Simulation summary

| formula | space group | system | theory | remark | result |
|---|---|---|---|---|---|
| Os | P63/mmc | free-standing 1.08 nm thick (0001) film, 5 atomic layers, 300 K, current along [11-20] | PBEsol on rescaled r²SCAN geometries | not checked against measurements | ballistic-limit G/W (chemical potential shift Δμ = -0.2 eV) 19.8 G₀/nm; ballistic-limit G/W (chemical potential shift Δμ = -0.1 eV) 20.6 G₀/nm; ballistic-limit G/W (chemical potential shift Δμ = +0.1 eV) 22.4 G₀/nm; ballistic-limit G/W (chemical potential shift Δμ = +0.2 eV) 22.5 G₀/nm |
| gas-phase dissociative ionization e⁻ + AlMe2(NEt2) → AlMe2⁺ + NEt2 + 2 e⁻ | - | - | ωB97M-V//ωB97X-D3(BJ) | not checked against measurements | reaction threshold energy from thermochemistry at 0 K 10.10 eV |
| gas-phase reaction Cu(hfac) + H2O → Cu(OH) + Hhfac | - | hfac: hexafluoroacetylacetonato | PBE0-D3(BJ) | not checked against measurements | 298 K reaction enthalpy 130.7 kJ mol⁻¹; entropy of reaction, ΔS_rxn (T = 298 K, P = 1 bar) 28 J/(mol K) |
| CuAl2 | I4/mcm, No. 140 | point defect Co_Cu, chemical potentials bounded by the elemental phases or spontaneous vacancy formation, competing compounds not considered | PBEsol on r²SCAN geometries | not checked against measurements | solution energy of Co under Cu-rich conditions, relative to bulk Co -0.74 eV; solution energy of Co under Al-rich conditions, relative to bulk Co -1.26 eV |
| Mo_3 on single-layer WS2 | - | before reaction with the surface | rev-vdW-DF2 | the same calculation in r2SCAN+rVV10 missed its lab check; the flat form isn't level | energy of the heaped or upright form less the flat-lying form -0.04 eV |
| isolated neutral Be–Ir atom pair | - | lowest-energy state found, zero impact parameter, as a function of c.m. collision energy | scalar-relativistic CCSD(T) | not checked against measurements; lacks spin-orbit coupling, which matters here | closest-approach distance at 1 eV 1.463 Å; closest-approach distance at 3 eV 1.388 Å; closest-approach distance at 10 eV 1.238 Å; closest-approach distance at 30 eV 1.027 Å; closest-approach distance at 100 eV 0.790 Å |
| monoclinic HfO2 | - | Si_Hf-H_i, charge +1, atom: Hf with 7 O at 2.02 to 2.47 Å, 3.1 Å from the defect | DFT-r2SCAN | - | Hf Bader charge q (ground state) 2.66 e; change in Hf Bader charge relative to the perfect crystal 0.01 e |
| amorphous oxide of Ga and Zn in the atomic ratio 5:1 | - | random atom, defect-free | r²SCAN ΔSCF | not checked against measurements; a learned potential made the glass | average Ga 2p binding energy shift of 4 sites with respect to the Ga average in the defect-free film -0.06 eV; lowest Ga 2p core-level shift among 4 sites, relative to the mean Ga 2p binding energy of the defect-free film -0.41 eV; Ga 2p BE shift vs. the defect-free film's Ga mean (highest of 4 sites) 0.21 eV; 1σ spread of the Ga 2p core-level binding-energy shift over 4 sites 0.26 eV; average O 1s binding energy shift of 16 sites with respect to the O average in the defect-free film 0.05 eV; lowest O 1s core-level shift among 16 sites, relative to the mean O 1s binding energy of the defect-free film -0.99 eV |
| the reaction Co(Me-amd)* + O* → Co(CH3NC(CH3)NCH2)* + OH* on Co(0001) | - | Me-amd: N,N'-dimethylacetamidinate | harmonic transition-state theory on RPBE//rev-vdW-DF2 | - | log10 of the forward rate coefficient in s⁻¹ per surface site at 200 °C, for unit coverages of the reactants -2.7; log10 of the forward rate coefficient in s⁻¹ per surface site at 300 °C, for unit coverages of the reactants -0.1; log10 of the forward rate coefficient in s⁻¹ per surface site at 400 °C, for unit coverages of the reactants 1.8; log10(k_rev/s⁻¹) at 300 °C, per site at unit coverages -3.3 |
| gas-phase dissociative ionization e⁻ + Rh(iPr-amd) → Rh⁺ + iPr-amd + 2 e⁻ | - | iPr-amd: N,N'-diisopropylacetamidinato | ωB97M-V//ωB97X-D3(BJ) | not checked against measurements; a ground state's spin is unsure; spin-contaminated; an atom's spin-orbit lowering may be too small | reaction threshold energy from thermochemistry at 0 K 10.26 eV |
| amorphous Zr2Al2O7 | - | reaction Zr-O + H2O → Zr-OH + H-O of one molecule with one Zr-O bond, at one 2.28 Å bond picked as typical, with the attacked Zr bonded to 8 O, and the leaving O to 2 Al and 2 Zr at angles of 99°, 102° and 135° to the bond, with the molecule beside it, before it reacts | r²SCAN+rVV10 | a learned potential made the glass; other bonds change too | Bader effective charge of the Zr being attacked 2.67 e; Bader charge q(O) of the leaving atom -1.54 e; net atomic charge of the molecule's O from Bader analysis -1.40 e; transferred-H Bader charge 0.64 e |
| Si vacancy near the interface of SiO2 on 4H-SiC(11-20) | - | at a depth of 5.3 Å in the 4H-SiC from interface 2, site bound to 4 C | HISS | one site in one model; one charge is only metastable; the same calculation in HSE06 missed its lab check | -3/-4 CTL referenced to the 4H-SiC VBM 3.82 eV |
| CHC(ads) → CH(ads) + C(ads) on Ru(10-15) | - | - | harmonic transition-state theory on optB88-vdW//rev-vdW-DF2 | the same calculation in rev-vdW-DF2 missed its lab check on barriers | log10 of the forward rate constant in s⁻¹ at 200 °C -0.9; log10 of the forward rate constant in s⁻¹ at 300 °C 1.5; log10 of the forward rate constant in s⁻¹ at 400 °C 3.2; log10(k_rev/s⁻¹) at 300 °C, per site at unit coverages 3.3 |
| bilayer of H-MoSTe (Te-Mo-S from the bottom) on WSe2 midway between AbA BaB and AbA CbC stacking | - | stacking listed bottom to top, anions in uppercase, layers strained to a common in-plane lattice constant | rev-vdW-DF2 in Quantum ESPRESSO on VASP's geometries | not checked against measurements; sensitive to the choice of valence shells | energy relative to AbA BaB stacking 27.98 meV per unit cell |
| amorphous In-Ga-Zn oxide (In:Ga:Zn = 2:2:1) | - | Zn atom (bonded to 4 O; 2.49 Å from the defect) at interstitial H (charge -1; as H on metal; nearest metals In at 1.9 Å, In at 2.0 Å, Zn at 2.5 Å, Ga at 2.7 Å and Zn at 3.1 Å) | DFT-r2SCAN | such values missed their lab check; a learned potential made the glass; usually not the lowest form at this charge; includes a lasting rearrangement of the glass | ⁶⁷Zn quadrupolar coupling constant C_Q -25.0 MHz; quadrupole asymmetry parameter η 0.77 |
| hydroxylated α-Al2O3(0001), with 15.3 bridging OH per nm² | - | reaction O-AlMe(OiPr)* + O3 → O-Al(OiPr)(OOOMe)* (oxidant's insertion; following O-H* + AlMe2(OiPr) → O-AlMe(OiPr)* + CH4; the grafted Al is bonded to one O and one OH of the surface), 1.37 nm² cell | ωB97M-V//r²SCAN+rVV10 | not checked against measurements | energy of reaction, from isolated reactants to product -3.88 eV; reaction energy at the most stable site found, from separated reactants to product -3.91 eV |
| Mo occupying a single Al vacancy 5.5 Å below the γ-TiAl(110) surface with Al termination | - | indices given with respect to the four-atom unit cell | r²SCAN+rVV10 on rescaled rev-vdW-DF2 geometries | the same calculation in rev-vdW-DF2 missed its lab check on pure metals; the slab may have a lower magnetic state | substitution energy of Mo for Al relative to bulk Mo and bulk Al 0.86 eV |
| Ga2O3 in the amorphous state | - | Ga atom (bonded to 4 O at 1.82 to 1.87 Å) (the highest in coupling of 3 such), pristine structure from quench run 2 | HSE06 on r²SCAN geometries | such values missed their lab check; a learned potential made the glass | ⁷¹Ga quadrupolar coupling constant C_Q 19.0 MHz |
| gas-phase reaction Ni(EtCp)2 → NiH(EtCp) + cyclo[C(CHCH3)CHCHCHCH] | - | - | ωB97M-V | a bond opens before this saddle, over an unknown barrier | magnitude of the imaginary frequency at the transition state 318 cm⁻¹; carbon-hydrogen distance in the activated complex (bond being broken) 1.941 Å; nickel-carbon distance in the activated complex (bond being broken) 2.229 Å; nickel-hydrogen distance in the activated complex (bond being formed) 1.527 Å |
| low-density amorphous InGaZnO4 (5.53 g/cm³) | - | Zn atom (bonded to 4 O; 2.40 Å from the defect) at interstitial H (charge -1; as a hydroxyl; nearest metals Zn at 2.4 Å, Zn at 2.5 Å, Zn at 2.6 Å, In at 3.3 Å and Ga at 3.4 Å) | LAK on r²SCAN geometries | such values missed their lab check; a learned potential made the glass; it may ionize in a larger cell; metals trap two of the electrons, and in HSE06 such forms are almost never as stable as charge +1; includes a lasting rearrangement of the glass; the sign means little, as η is near 1 | ⁶⁷Zn quadrupolar coupling constant C_Q -14.3 MHz |
| Cl substituting for Mo at the coincidence interface of tetragonal MoSi2(110) with bcc Ta(110) | - | area per solute 1.06 nm², surface cell ratio 3:7, relative rotation 24.7°, residual Ta strain 1.4% / -3.1% | DFT-PBEsol | the same calculation in r2SCAN missed its lab check; an idealized interface, with no sites tried inside the Ta; a lower, rearranged form isn't counted; the conductor would break within itself first | Rice-Wang change in work of separation per solute atom, solute on the Ta fracture surface (negative if embrittling) -4.92 eV |
| freestanding (210) film of orthorhombic TiO2 (brookite, space group Pbca) with a thickness of 6 cation layers | - | clean slab, indexed to a 9.2 × 5.4 × 5.1 Å bulk cell | r²SCAN+rVV10 | this method missed its lab check | percentage change from bulk in the separation of cation layers 1 and 2 (labelled from the surface inwards, mean of upper and lower faces) -0.2 %; percentage change from bulk in the separation of cation layers 2 and 3 (labelled from the surface inwards, mean of upper and lower faces) -0.5 %; percentage change from bulk in the separation of cation layers 3 and 4 (labelled from the surface inwards, mean of upper and lower faces) -0.5 % |
| reaction 3 Ir(CH2CHCH2)3(g) + 5/2 Si2H6(g) → Ir3Si5(s) + 9 CH3CHCH2(g) + 3 H2(g) | - | - | r²SCAN+rVV10//rev-vdW-DF2 | this method missed its lab check, putting depositions too far uphill | reaction energy without zero-point or thermal corrections -13.43 eV; Gibbs reaction energy at 200 °C, all gases at 1 bar each -17.88 eV; Gibbs reaction energy at 300 °C, all gases at 1 bar each -18.87 eV; Gibbs reaction energy at 400 °C, all gases at 1 bar each -19.85 eV |
| amorphous multicomponent oxide with In, Ga and Zn cations in a mole ratio of 3:1:1 | - | O atom (bonded to 2 In and 1 Ga; to 2 In and 2 Ga without the defect; 3.35 Å from the defect) at an O vacancy (charge 0; the missing O was bonded to 2 In and 1 Zn; nearest metals In at 2.0 Å, Zn at 2.1 Å, In at 2.6 Å, In at 2.7 Å and Ga at 3.4 Å) | HSE06 on r²SCAN geometries | such values missed their lab check; a learned potential made the glass; it may ionize in a larger cell | C_Q (e²qQ/h) of ¹⁷O 4.64 MHz |